Calculated properties

Al2 O6 Sc1 Y1 [#164], biaxial ε∥ = +2.4%, (10-10) plane by DFT-PBEsol => volume 11.3 Å³/atom